[HSE06] 4H-carborundum, Si-site K, site 2a, first coordination shell 4 × C, average site–C distance 1.88 Å: zero-phonon line for electron capture in charge state 0 = 1.60 eV, Franck-Condon shift dFC for capture of an electron by a center of charge 0 = 0.45 eV, average phonon energy for electron capture in charge state 0 = 69 meV, lower limit on the Huang–Rhys factor for electron capture by a center of charge 0 = 6.5, classical barrier height Eb for radiationless electron capture at defect charge 0 = 0.73 eV, photoluminescence peak energy for radiative recombination of a conduction-band electron with the defect in charge state 0 = 1.15 eV